Fr2GdI6Li (space group No. 225) was studied in r2SCAN+rVV10, where its ⟨q_Bader⟩(Fr) equals 0.85 e, its ⟨q_Bader⟩(Li) equals 0.91 e, its ⟨q_Bader⟩(Gd) equals 1.87 e and its ⟨q_Bader⟩(I) equals -0.75 e.

Co5Ga6Ru (space group No. 65) was studied in r²SCAN, where its ⟨q_Bader⟩(Co) equals -0.31 e, its ⟨q_Bader⟩(Ru) equals -0.76 e and its ⟨q_Bader⟩(Ga) equals 0.38 e.

Within r²SCAN, CoLa3Ru (space group No. 11) is found to have a ⟨q_Bader⟩(La) of 0.95 e, a ⟨q_Bader⟩(Co) of -0.97 e and a ⟨q_Bader⟩(Ru) of -1.89 e.

Within r²SCAN, Rb4B9S9 (space group P-1) is found to have a ⟨q_Bader⟩(Rb) of 0.85 e, a ⟨q_Bader⟩(B) of 0.89 e and a ⟨q_Bader⟩(S) of -1.27 e.